formula; symmetry; theory; bulk elastic modulus [GPa]
zirconium zinc indium nitride Zr4ZnInN2; P-6m2; DFT-PBEsol; 141